With DFT-r2SCAN, we obtain for C in Si(001) at +1.2% strain under Bi at Δμ = −0.2 eV a specific surface energy of 0.669 J/m^2, a chemical potential for surface clearing of -1.02 eV and a margin to a phase boundary of 0.63 eV.
Calculations on a (111) slab of BaLa3 in Pm-3m, No. 221 with DFT-PBE yield an E_vac − EF of 2.89 eV.
Calculations on perovskite KZnF3 in Pm-3m, No. 221 with DFT-r2SCAN yield a density of 4.05 g/cm3, a decomposition energy (negative if stable) of -30 meV per atom and a cohesive energy of 3.83 eV per atom. Experimentally, it has a density of 4.02 g/cm³ (perovskite).
With DFT (LDA), we obtain for Hf12Ti9Mo4Sn15 in P63/mcm an enthalpy of formation of -0.39 eV per atom.